Computed values

formula  system  method  remark  result
gas-phase ligand-exchange reaction IrH(CO)<sub>4</sub> + Al(CH<sub>3</sub>)<sub>3</sub> → Ir(CH<sub>3</sub>)(CO)<sub>4</sub> + AlH(CH<sub>3</sub>)<sub>2</sub>  -  PW6B95-D3(BJ)//ωB97X-D3(BJ)  not checked against measurements  enthalpy change of the reaction at 298 K 74.1 kJ mol⁻¹
gas-phase reaction HfI4 + Si(NH2)3 → HfI3 + SiI(NH2)3  second reactant: a molecular model of a K centre, which is a threefold Si with an unpaired electron; surface modeled: silicon nitride  r2SCAN-D4//ωB97X-D3(BJ)  not checked against measurements; the pair has a much lower bound form, so the molecule may stay on the site instead; strong spin-orbit coupling is left out  enthalpy change of the reaction at 298 K 14.1 kJ mol⁻¹
gas-phase reaction HfCpCl3 + cyclo[NHSiH2NHSiH2] → Hf(NHSiH2NHSiH2(cyclo[CHCHCHCHCH]))Cl3  second reactant: a molecular model of a silazane ring of two Si; surface modeled: silicon nitride  ωB97M-V//ωB97X-D3(BJ)  not checked against measurements; the new group bends back onto the metal, which a surface may not allow; a structure keeps a stray imaginary mode  enthalpy change of the reaction at 298 K -22.3 kJ mol⁻¹; ΔG<sub>rxn</sub> (100 °C, 1 bar) 45.8 kJ mol⁻¹; ΔG<sub>rxn</sub> (200 °C, 1 bar) 65.1 kJ mol⁻¹; ΔG<sub>rxn</sub> (300 °C, 1 bar) 84.3 kJ mol⁻¹; ΔG<sub>rxn</sub> (400 °C, 1 bar) 103.5 kJ mol⁻¹
the gas-phase reaction CH3C(CH3)C(CH3)CH3 → CH3C(CH2)C(CH3)CH3 + H  -  ωB97M-V//PBE0-D3(BJ)  not checked against measurements  reaction enthalpy Δ<sub>r</sub>H at T = 298 K 354.9 kJ mol⁻¹